First-principles data

compound, space group, system, expt., method, result
NbWS3Se, P3m1, -, -, TPSS, DOS near E_F (about ±0.2 eV) 0.450 states/eV per atom
W3ReS4Te4, "Pm, #6", -, -, r²SCAN+D3(BJ), D_calc 8.573 g/cm³; avg. NN distance r_NN 2.535 Å; unit cell dimension a 5.885 Å; b 3.341 Å; cell length c 13.56 Å; lattice parameter β (conventional cell) 90.73 °
Ti2Al3C4, "P63/mmc, #194", -, -, PET-OMAD-S (machine-learned potential), elastic stiffness constant C44 160.0 GPa; ν_VRH 0.211; longitudinal wave speed c_L in a polycrystal 9.963 km/s; transverse sound velocity v_t of the polycrystalline aggregate 6.028 km/s; Debye temperature (elastic) 901.1 K
Ir, -, at p = 12 GPa, "Ir (cubic, Fm-3m) at ambient pressure: density = 22.5 g/cm³; Ir (fcc, Fm-3m) at ambient pressure: a = 3.839 Å (synthetic)", r²SCAN, unit cell dimension a 3.815 Å; D_calc 23.00 g/cm³; avg. NN distance r_NN 2.697 Å; minimum first-shell distance around Ir 2.697 Å; maximum distance from Ir to its first-shell neighbors 2.697 Å; relative change in volume ΔV/V_0 -2.898 %
Nb3VC2N2, R3m, -, -, GGA-PBEsol, computed energy gap 0.00 eV
TcN, "P63/mmc, #194", -, -, r²SCAN, volume per atom 9.6 Å3/atom
Ta5MoC6, "C2/m, #12", -, -, PET-OMat-S (machine-learned potential), volume per atom 11.1 Å3/atom
SnSiGeAs4, P2, -1.5% biaxial strain in the (001) plane, -, GGA-PBE, strain-induced change in total energy 2.933 meV per atom; mean in-plane stress σ_∥ (positive = tensile) -1.278 GPa